| Formula | Symmetry | Method | Result | lab value |
|---|---|---|---|---|
| NbCeSrKO6 | No. 216 | r²SCAN+rVV10 | density 5.12 g/cm³; energy above competing phases 85 meV/atom; cohesive energy 6.23 eV/atom | - |
| CaMgCd2 | Fm-3m | r2SCAN | density 5.02 g/cm³; energy above competing phases 1 meV/atom; cohesive energy 1.76 eV/atom; states at Fermi level 0.52 per eV per atom | - |
| MnSrLi2F6 | No. 146 | r²SCAN+U | density 3.93 g/cm³; energy above competing phases 57 meV/atom | - |
| K2Te | Fm-3m | r2SCAN | density 2.50 g/cm³; energy above competing phases -179 meV/atom; cohesive energy 2.55 eV/atom | density = 2.52 g/cm³ (fluorite, pycnometric), cohesive energy = 2.52 eV per atom (heats of formation) |
| tr3-CaSi2 | - | r²SCAN+rVV10 | density 2.39 g/cm³; energy above competing phases -13 meV/atom; cohesive energy 4.39 eV/atom; states at Fermi level 0.22 per eV per atom | CaSi2 (C12, R-3m): density = 2.5 g/cm³ |
| Hf3SrS6 | No. 12 | PBEsol | density 5.82 g/cm³; states at Fermi level 0.32 per eV per atom | - |
| HfReN | P4/nmm | r2SCAN | density 16.51 g/cm³; energy above competing phases -9 meV/atom; cohesive energy 7.52 eV/atom; states at Fermi level 0.33 per eV per atom | - |
| Tl2Li2SiSe4 | No. 72 | r²SCAN+rVV10 | density 5.69 g/cm³; cohesive energy 3.47 eV/atom | - |
| LaB6 | No. 221 | r2SCAN | density 4.73 g/cm³; energy above competing phases -181 meV/atom; states at Fermi level 0.12 per eV per atom | density = 4.7 g/cm³ |
| CaNa2O | No. 129 | r2SCAN | density 1.76 g/cm³; cohesive energy 3.30 eV/atom; states at Fermi level 0.225 per eV per atom | - |
| Cu2RbCsSe2 | No. 38 | r²SCAN+rVV10 | density 4.13 g/cm³; energy above competing phases 6 meV/atom; cohesive energy 3.35 eV/atom | - |
| SnHgLi2Se4 | No. 121 | r²SCAN+rVV10 | density 5.23 g/cm³; energy above competing phases -12 meV/atom; cohesive energy 3.07 eV/atom | SnHgLi2Se4 (Pmn21): density = 5.219 g/cm³ (single crystal, calculated from X-ray cell) |
| GaAg4KSe4 | No. 111 | r2SCAN | density 4.77 g/cm³; energy above competing phases 74 meV/atom; cohesive energy 2.99 eV/atom | - |
| CrB-type NbB | No. 63 | r2SCAN | density 7.54 g/cm³; energy above competing phases -49 meV/atom; cohesive energy 7.16 eV/atom; states at Fermi level 0.23 per eV per atom | density = 7.5 g/cm³ |
| SnNb2TaH | No. 40 | r2SCAN | density 10.50 g/cm³; energy above competing phases -7 meV/atom; cohesive energy 5.54 eV/atom; states at Fermi level 0.26 per eV per atom | - |
| ZnMnCaP2 | No. 11 | r2SCAN | density 3.84 g/cm³; energy above competing phases 0 meV/atom; cohesive energy 3.63 eV/atom | - |